1. TaSnMgS<sub>6</sub> [P312, trigonal]: r2SCAN meta-GGA density 4.32 g cm⁻³, energy relative to competing phases 190 meV per atom, cohesive energy E<sub>c</sub> 4.17 eV per atom, electronic DOS g(E<sub>F</sub>) 0.72 per eV per atom
2. Ti<sub>13</sub>S<sub>14</sub> [Pm, monoclinic]: r2SCAN meta-GGA (remark: the magnetic order is undecided) net magnetization 0.00 μ_B/atom